Computed values

Q: What does PBEsol give for the band of the antisymmetric C-H stretch of CH3 bonded to N (the lower in wavenumber of 2 such; 2 modes per cell) at the reacting site before the step O-Hf(C5H5)(NMe2)(OH)* + H2O → O-Hf(C5H5)(OH)2* + HNMe2 (earlier: HfCp(NMe2)3 binds at O-H and loses NMe2 as HNMe2, then H2O replaces the grafted group's NMe2 with OH, releasing HNMe2) on (101) surface of α-cristobalite SiO2 with 4.9 Q³ silanols/nm² (supercell cross-section 1.6 nm²) (remark: not checked against measurements; rough, from few k-points)?
A: The in-plane IR intensity per cell (x + y) is 48 km/mol.